Computed values

[HSE06] In2SnS (I-42d): mean atomic volume = 31.0 Å³ per atom
[MACE-MPA-0 (machine-learned potential)] LiSe2Zr (P-3m1, trigonal), +1.5% [0001] uniaxial strain (remark: without LO-TO splitting): highest-frequency Γ mode without LO–TO splitting = 290 1/cm
[HSE06] PdSb2 (Pnnm, orthorhombic), +2.4% [010] uniaxial strain: density of states N(E) averaged over approximately EF ± 0.2 eV = 0.378 states/eV per atom, E_strained − E_unstrained = 6.846 meV atom⁻¹, longitudinal stress in uniaxial tension (+) or compression (−) = 3.498 GPa
[PBEsol] Ba2CuGe2Zn (P-6m2, hexagonal), constrained to the Ba2CuZnSn2 lattice (remark: doubtful): ωp ∥ c = 0.544 eV, bulk resistivity × MFP, c direction = 309.6 10⁻¹⁶ Ω m²
[PET-OMat-S (machine-learned potential)] IrCu (P4mm) (remark: without LO-TO splitting): highest-frequency Γ mode without LO–TO splitting = 237 1/cm
[BEEF-vdW] Cs2Bi2O5 (P1): me* = 2.86 m_e
[PBEsol] Ag3Au3Sn2 (P-6m2, hexagonal) (remark: without LO-TO splitting): highest-frequency Γ mode without LO–TO splitting = 156 1/cm
[HSE06+D3] BS (Fmm2, orthorhombic): unit cell dimension a = 3.014 angstrom, lattice parameter b = 14.16 angstrom, cell parameter along the c axis = 5.216 angstrom, mass per unit volume = 2.557 g/cm³, mean nearest-neighbour (NN) spacing = 1.826 angstrom